## WSSe, ultrathin sheet, both in-plane lattice constants changed by +1%
GFN1-xTB (tight binding) results
remark: without LO-TO splitting
highest Γ-point phonon frequency: 417 cm^-1

## Ti3AlC (Pm-3m)
PBEsol results
remark: without LO-TO splitting
highest Γ-point phonon frequency: 712 cm^-1